Task: estimate the r²SCAN result for BaCa2RhSr (P4/mmm, No. 123).
Answer: reflectance (450 nm) 43 %, reflectance (550 nm) 53 %, reflectance (633 nm) 50 % and reflectance (650 nm) 51 %